Calculated properties

## MgAl2Te4(001) surface (I-4), terminated by half a plane of Al over 2 Te
r²SCAN+rVV10 results
mean surface energy: 0.67 J/m²
mean tensile surface stress averaged over directions: 0.1 N/m

## Ta3Cr3C(100) surface (Fd-3m), terminated by Ta over 2 Cr and, on the other side, terminated by 4 Ta over Ta
r2SCAN results
mean surface energy: 3.83 J/m²
mean tensile surface stress averaged over directions: 2.8 N/m

## FeSnRuO6(001) surface (P4_2nm), terminated by half a plane of FeO2 over RuO2 and, on the other side, terminated by half a plane of FeO2 over SnO2
r2SCAN results
mean surface energy: 1.70 J/m²
mean tensile surface stress averaged over directions: 0.6 N/m

## SrCu2GeSi(101) surface (I4mm), terminated by Cu over Ge and, on the other side, terminated by Sr over Cu and Si
r2SCAN results
mean surface energy: 1.18 J/m²
mean tensile surface stress averaged over directions: 0.9 N/m

## Cr5Se8(20-1) surface (C2/m), terminated by 3 Se over Se and, on the other side, terminated by Cr over 3 Se
r2SCAN results
mean surface energy: 0.51 J/m²
mean tensile surface stress averaged over directions: 0.6 N/m

## AgPdZr2F11(11-1) surface (C2/m), terminated by PdF2 over F and, on the other side, terminated by F over F and Zr
r2SCAN results
mean surface energy: 0.43 J/m²
mean tensile surface stress averaged over directions: 0.5 N/m

## MgPd5Te(101) surface (P4/mmm), terminated by Pd over Pd and MgTe and, on the other side, terminated by Pd over Pd and Pd
r2SCAN results
mean surface energy: 1.29 J/m²
mean tensile surface stress averaged over directions: 0.6 N/m

## Ga27As26N(10-1) surface (P1), terminated by Ga over Ga8As9 and, on the other side, terminated by Ga9As8N over Ga
r2SCAN results
mean surface energy: 0.71 J/m²
mean tensile surface stress averaged over directions: 0.5 N/m

## Ti3Zn3N (Fd-3m), (111) surface, ending in 3 Zn over 3 Ti and, on the other side, ending in 3 Ti over ZnN3
r2SCAN results
mean surface energy: 1.93 J/m²
mean tensile surface stress averaged over directions: 2.7 N/m

## Co3Ru (P-6m2), (10-10) surface, ending in 2 Co over CoRu and, on the other side, ending in CoRu over 2 Co
r2SCAN results
mean surface energy: 2.26 J/m²
mean tensile surface stress averaged over directions: 0.9 N/m

## ordered Sc0.125Al0.875N(021) surface (Cm), terminated by Al4N3 over N and, on the other side, terminated by ScAl3N4 over N
r2SCAN results
mean surface energy: 2.10 J/m²
filled surface states above valence top: 0.77 eV
empty surface states below conduction bottom: 1.29 eV
mean tensile surface stress averaged over directions: -1.0 N/m

## Ca3IrIn3Sn2(11-20) surface (P-62m), terminated by 2 In over IrSn2 and, on the other side, terminated by In over 2 Ca
r2SCAN results
mean surface energy: 0.75 J/m²
mean tensile surface stress averaged over directions: 0.5 N/m